Simulation summary

rMGGAC predicts that tetragonal Rb4HfS4 [I-42m, No. 121] has an electron band mass of 0.68 mₑ.